DFT results

vapor-phase ligand metathesis of CrO2Cl2 with SiH(CH3)3 giving CrH(O)2Cl and SiCl(CH3)3 by ωB97X-D3(BJ) -> R_Cr–Cl (reacting bond in reactant 1) 2.11 Å, Mayer bond order of the reacting Cr-Cl bond in the first reactant 1.05, q(Cr) (Hirshfeld, reactant 1) 0.70 e, bond distance d(Si–H) (reactant 2, reacting bond) 1.49 Å, Mayer bond order (MBO) of the reactive Si–H bond in the second reactant 0.94, Si Hirshfeld charge (reactant 2) 0.36 e